HSE run on cubic TiC, point defect Pd_Ti, on 1 of 16 sublattice sites finished: substitution energy E_sub = 5.23 eV
mBEEF run on Ta3Al2C (space group P4132), Rh substituting for Al, 1 in 8 finished: substitution energy E_sub = -1.35 eV
vdW-DF-cx run on ZrS (space group P4/nmm), point defect P_S, on 1 of 16 sublattice sites (remark: doubtful: it includes the strain energy of another functional's geometry) finished: substitution energy E_sub = 0.88 eV
r²SCAN run on La3MnGaS7 (space group P63), P substituting for S (site 1 of 3), 1 in 14 (remark: not the ground state) finished: substitution energy E_sub = 2.86 eV
r²SCAN run on Sc2In3AlN6 (space group P31m), point defect As_N (next to 3 In and 1 Sc), on 1 of 18 sublattice sites finished: substitution energy E_sub = 2.05 eV
HSE run on Ca6PdAu5 (space group C2/m), point defect Ba_Ca (next to 6 Au and 2 Pd), on 1 of 18 sublattice sites (remark: doubtful: it includes the strain energy of another functional's geometry) finished: substitution energy E_sub = 0.45 eV
GGA-PBEsol run on Y6AuAg5 (space group P2/m), point defect Zn_Au, on 1 of 4 sublattice sites finished: substitution energy E_sub = 1.07 eV
r²SCAN run on Au2ZnAt4 (space group P-42m), point defect Hg_Zn, on 1 of 4 sublattice sites finished: substitution energy E_sub = 0.70 eV
DFT-LDA run on Cu2GaAlO4 (space group P-3m1), point defect Si_Ga, on 1 of 4 sublattice sites (remark: doubtful: it includes the strain energy of another functional's geometry) finished: substitution energy E_sub = -0.40 eV
DFT-LDA run on BaCa2Au2 (space group Cmc21), point defect La_Ba, on 1 of 6 sublattice sites (remark: doubtful: it includes the strain energy of another functional's geometry) finished: substitution energy E_sub = 0.16 eV
r2SCAN-L run on AgGaTe2 (space group R3m), point defect Sb_Te (next to 1 Ag and 3 Ga), on 1 of 14 sublattice sites (remark: doubtful: it includes the strain energy of another functional's geometry) finished: substitution energy E_sub = 0.06 eV
MACE-MPA-0 (machine-learned potential) run on ZnInGeAs3 (space group Cm), point defect Cu_Zn, on 1 of 6 sublattice sites finished: substitution energy E_sub = 0.60 eV
r2SCAN+SOC run on Mg2C3 (space group C2/m), point defect Zn_Mg, on 1 of 24 sublattice sites finished: substitution energy E_sub = 1.64 eV
r2SCAN+rVV10 run on Ag3PS4 (space group Pmn21), point defect Co_Ag (site 2 of 2), on 1 of 12 sublattice sites finished: substitution energy E_sub = 0.21 eV
optB88-vdW run on LiZrPdAl (space group F-43m), point defect Mg_Li, on 1 of 8 sublattice sites (remark: doubtful: it includes the strain energy of another functional's geometry) finished: substitution energy E_sub = 0.92 eV
r2SCAN+SOC run on In5GaP4As2 (space group P-4m2), Ge substituting for In (next to 2 As and 2 P), 1 in 10 finished: substitution energy E_sub = 1.51 eV
GGA-PBEsol run on Pb5SnSSe5 (space group P1), Bi substituting for Pb (site 4 of 5), 1 in 15 (remark: doubtful) finished: substitution energy E_sub = 0.53 eV
GGA-PBEsol run on TiTaRuCo (space group Pmmm), point defect Pd_Co, on 1 of 8 sublattice sites finished: substitution energy E_sub = 0.14 eV
LAK run on Pb5S2SeTe2 (space group C2), point defect Br_S (site 1 of 2), on 1 of 6 sublattice sites (remark: doubtful: it includes the strain energy of another functional's geometry) finished: substitution energy E_sub = -0.05 eV
r²SCAN run on Mg2Pd8Zn (space group P4/mmm), point defect Li_Pd (site 1 of 3), on 1 of 32 sublattice sites finished: substitution energy E_sub = -0.41 eV
MACE-MPA-0 (machine-learned potential) run on Pt2CuS4 (space group P-1), point defect Te_S (next to 2 Cu and 2 Pt), on 1 of 24 sublattice sites finished: substitution energy E_sub = 0.42 eV
GGA-PBEsol run on In2Al4As3Sb3 (space group P3m1), Bi substituting for Sb (site 3 of 3), 1 in 12 finished: substitution energy E_sub = 0.49 eV
HSE run on Ti2MoPd (space group P4/mmm), Cr substituting for Mo, 1 in 8 finished: substitution energy E_sub = 1.30 eV
r²SCAN run on Cu2ZnGeTe4 (space group I-4), point defect Rh_Cu (site 2 of 2), on 1 of 8 sublattice sites (remark: doubtful) finished: substitution energy E_sub = 0.77 eV
AM05 run on B2 FeSi, point defect As_Si, on 1 of 16 sublattice sites (remark: doubtful: it includes the strain energy of another functional's geometry) finished: substitution energy E_sub = 2.18 eV
HSE run on alpha-TiCr2, point defect Ga_Ti, on 1 of 8 sublattice sites finished: substitution energy E_sub = 0.52 eV
r²SCAN run on In4SnSe8 (space group R3m), point defect P_Se (next to 3 In), on 1 of 16 sublattice sites finished: substitution energy E_sub = 2.47 eV
r2SCAN+SOC run on YAu2Si2 (space group I4/mmm), point defect In_Si, on 1 of 10 sublattice sites finished: substitution energy E_sub = 0.47 eV
HSE run on CaLa4Te5 (space group I4/m), point defect P_Te (next to 1 Ca and 5 La), on 1 of 15 sublattice sites (remark: doubtful: it includes the strain energy of another functional's geometry) finished: substitution energy E_sub = -0.30 eV
r2SCAN+SOC run on Pb5S2Te3 (space group C2/m), point defect Bi_Te (site 1 of 2), on 1 of 9 sublattice sites (remark: doubtful: it includes the strain energy of another functional's geometry) finished: substitution energy E_sub = 1.45 eV
r²SCAN run on Ca2Zn3Ga4Si (space group C222), point defect Cd_Ga (site 3 of 3), on 1 of 12 sublattice sites finished: substitution energy E_sub = 0.55 eV
HSE run on Zn2SeTe (space group P3m1), point defect Ga_Zn (next to 1 Se and 3 Te), on 1 of 18 sublattice sites (remark: doubtful: it includes the strain energy of another functional's geometry) finished: substitution energy E_sub = 1.62 eV